Simulation summary

W2P3 (#194)
functional: HSE06+D3(BJ)
remark: without LO-TO splitting
highest optical phonon frequency at Γ: 433 cm-1